Simulation summary

We ran r2SCAN on r2SCAN+rVV10 geometries on intact adsorbed Si2Cl6 on a-SiO2 (4.1 OH/nm²) (adsorbate coverage of 0.69 per nm²) (remark: one small patch, and a learned potential made the glass; the surface is metastable, as it has a lower form) and found that its vacuum level (VL) shift due to the adsorbate, referenced to the adsorbate-free surface is -0.04 eV.
We ran DD-PBE0 on HSE06 geometries on Si_Ga-V_Zn in monoclinic ZnGaInO4 (space group #10) (Ga and Zn ordered in rows, charge 0, spin 1/2, about C1 symmetry, nucleus: Ga with 4 O at 1.83 to 1.88 Å, 2.45 Å from the atom with the most spin) (remark: this charge is never the stable one) and found that its e²qQ/h for ⁶⁹Ga is -17.9 MHz and its site spin magnetisation (Voronoi-cell integration) is -0.005 electrons.
We ran optB88-vdW//r2SCAN+rVV10 on tetrakis(dimethylamido)titanium adsorbed on a full inhibitor layer of butanethiol (bound by BuSH → C4H9S* + ½ H2; 5.7 per nm²), less one molecule per cell, on clean (0001) surface of ruthenium (1.57 nm² of surface per supercell) (remark: not checked against measurements) and found that its energy of molecular adsorption, with negative values meaning bound is -0.86 eV.
We ran r2SCAN+rVV10 on tetragonal Hf0.75Zr0.25O2 (P42/nmc) (stress-free, Hf24Zr8O64 SQS supercell, one configuration) and found that its CN_eff(Hf) is 6.6, its average length of bonds to Hf is 2.141 Å, its CN_eff(Zr) is 6.7, its average length of bonds to Zr is 2.153 Å, its CN_eff(O) is 3.3 and its average length of bonds to O is 2.144 Å.
We ran transition-state theory on optB88-vdW//r2SCAN+rVV10 on the reaction O-H* + HfCp(NMe2)3 → O-Hf(C5H5)(NMe2)2* + HNMe2 (HfCp(NMe2)3 = (cyclopentadienyl)tris(dimethylamido)hafnium) at a full inhibitor layer of trimethoxy(propyl)silane (bound by Si(nPr)(OMe)3 + H* → SiC5H13O2* + CH4O; 2.5 per nm²) on a-HfO2 (6.7 OH/nm²) (1.19 nm² supercell, gas pressure 10 Pa) (remark: not checked against measurements; from a constrained structure, not a true saddle; one patch of a glass that a learned potential made; the final products' energy is unknown; with estimated vibrations) and found that its log10(net TOF / s⁻¹) at 150 °C, without competing reactions is -46.2, its log10(net TOF / s⁻¹) at 250 °C, without competing reactions is -38.8 and its log10(net TOF / s⁻¹) at 350 °C, without competing reactions is -33.7.
We ran rev-vdW-DF2 on AsEt3 adsorbed on bare Cu(111) (molecular adsorption, coverage 0.67 nm⁻²) and found that its shortest adsorbate–surface As–Cu distance is 2.40 Å.
We ran r2SCAN+rVV10//rev-vdW-DF2 on the reaction SiOCH(CH2N(CH3)2)(CH3)* → dmap* + Si* on Ni/Si-terminated NiSi(111) (dmap: 1-dimethylamino-2-propoxide) (remark: not checked against measurements) and found that its Δ_rE for separately adsorbed species is -0.16 eV.
We ran PBE0-D3(BJ) on the gas-phase reaction Al(CH3CH(CH2)CH3)2(hfac) → Al(CH3CH(CH2)CH3)(hfac) + CH3CH(CH2)CH3 (hfac: hexafluoroacetylacetonate) (remark: not checked against measurements) and found that its ΔH_rxn at 298 K is 222.2 kJ mol⁻¹ and its ΔS_rxn (298 K, 1 bar) is 209 J/(mol K).